r2SCAN+rVV10 gives RbCd3Cl7 (space group C2/m) a Rb 4p PDOS per atom integrated over occupied states of 6.0, an occupied Rb 4p band centre relative to the VBM of -8.57 eV, a Cd 4d PDOS per atom integrated over occupied states of 10, an occupied Cd 4d band centre relative to the VBM of -6.75 eV, a Cl 3p PDOS per atom integrated over occupied states of 5.7 and an occupied Cl 3p band centre relative to the VBM of -1.50 eV.
r²SCAN predicts that Sr2Ir2Ga2B (space group C2/m) has an Ir 5d PDOS per atom integrated over occupied states of 8.1, a band center ε_5d − EF of occupied Ir states of -2.86 eV, a Ga 4s PDOS per atom integrated over occupied states of 1.4, a band center ε_4s − EF of occupied Ga states of -6.21 eV, a Ga 4p PDOS per atom integrated over occupied states of 2.5 and a band center ε_4p − EF of occupied Ga states of -2.27 eV.
r²SCAN gives ZnAl (space group Cm) a Zn 3d PDOS per atom integrated over occupied states of 9.9, a band center ε_3d − EF of occupied Zn states of -7.95 eV, an Al 3p PDOS per atom integrated over occupied states of 2.6 and a band center ε_3p − EF of occupied Al states of -4.54 eV.
r²SCAN predicts that Mn3FeCo4 (space group P4/mmm) has a Mn 3d PDOS per atom integrated over occupied states of 5.8, a band center ε_3d − EF of occupied Mn states of -2.07 eV, a Fe 3d PDOS per atom integrated over occupied states of 6.7, a band center ε_3d − EF of occupied Fe states of -2.88 eV, a Co 3d PDOS per atom integrated over occupied states of 7.8 and a band center ε_3d − EF of occupied Co states of -1.93 eV.
r2SCAN+rVV10 predicts that NaGaPo2 (space group I4/mcm) has a Ga 4s PDOS per atom integrated over occupied states of 1.2, a band center ε_4s − EF of occupied Ga states of -6.29 eV, a Ga 4p PDOS per atom integrated over occupied states of 1.8, a band center ε_4p − EF of occupied Ga states of -4.45 eV, a Po 6p PDOS per atom integrated over occupied states of 4.4 and a band center ε_6p − EF of occupied Po states of -2.15 eV.
r²SCAN gives PtIn4Ga (space group I41/amd) a Pt 5d PDOS per atom integrated over occupied states of 9.0, a band center ε_5d − EF of occupied Pt states of -3.65 eV, an In 5s PDOS per atom integrated over occupied states of 1.1, a band center ε_5s − EF of occupied In states of -5.61 eV, an In 5p PDOS per atom integrated over occupied states of 1.8 and a band center ε_5p − EF of occupied In states of -3.76 eV.
r2SCAN+rVV10 predicts that Tl3La2BiSe6 (space group C2/m) has a Bi 6s PDOS per atom integrated over occupied states of 2.0, an occupied Bi 6s band centre relative to the VBM of -10.52 eV, a Bi 6p PDOS per atom integrated over occupied states of 2.2, a Se 4p PDOS per atom integrated over occupied states of 4.6 and an occupied Se 4p band centre relative to the VBM of -2.15 eV.
r²SCAN predicts that BaPd5Sb2 (space group Immm) has a Sb 5p PDOS per atom integrated over occupied states of 3.5 and a band center ε_5p − EF of occupied Sb states of -3.75 eV.